{"compound": "CoPt6Zn", "space_group": "P4/mmm", "method": "r2SCAN meta-GGA", "magnetization M [μ_B/atom]": 0.38}
{"compound": "C4H18Cl3GdN6O8", "space_group": "C2/c", "method": "r2SCAN+rVV10", "magnetization M [μ_B/atom]": 0.17}
{"compound": "Sr2Fe4CP3", "space_group": "Amm2", "method": "r2SCAN meta-GGA", "magnetization M [μ_B/atom]": 0.00}
{"compound": "C10H12Co2N2O10", "space_group": "P21/c", "method": "r2SCAN+rVV10", "magnetization M [μ_B/atom]": 0.00}
{"compound": "NiRu2", "space_group": "C2/c", "method": "r2SCAN meta-GGA", "magnetization M [μ_B/atom]": 0.07}
{"compound": "CrSn4Se8", "space_group": "R-3m", "method": "r2SCAN+rVV10", "magnetization M [μ_B/atom]": 0.00}
{"compound": "Ce6ZnSi2S14", "space_group": "P3", "method": "r2SCAN meta-GGA", "magnetization M [μ_B/atom]": 0.26}
{"compound": "TiTaMn4", "space_group": "F-43m", "method": "r2SCAN meta-GGA", "magnetization M [μ_B/atom]": 0.00}